Formula  Space group  Method  Computed minimum direct band gap [eV]
AgSnF5  I-4  HSE06 hybrid DFT  3.70
Ge4Se3I2  P-3m1  r²SCAN+D4  0.68